Simulation summary

tetragonal Y5InSe4 (space group I4/m) by r2SCAN+rVV10 -> bulk modulus K 75 GPa
rhombohedral MnONH (space group R3m) by hybrid DFT (HSE06) -> calculated min. direct gap 3.52 eV
monoclinic MnVS4 (space group C2/m) by r2SCAN+rVV10 -> unscreened Drude plasma frequency ħω_p 1.95 eV, lowest unscreened intraband plasma energy over electric-field directions 1.01 eV, lowest-energy plasmon 7.32 eV, total solar absorptance of an opaque surface 60 %, luminous transmittance T_lum for a 10 nm thin film 36 %, hyperbolic bandwidth 0.00 eV
tetragonal Ti2Ru5GeB2 (space group P4/mbm) by DFT (r2SCAN) -> Ti 3d PDOS at EF (states/eV/Ti atom) 0.43, Ru 4d PDOS at EF (states/eV/Ru atom) 0.57, Ge 4s PDOS at EF (states/eV/Ge atom) 0.006, Ge 4p PDOS at EF (states/eV/Ge atom) 0.11, B 2p PDOS at EF (states/eV/B atom) 0.079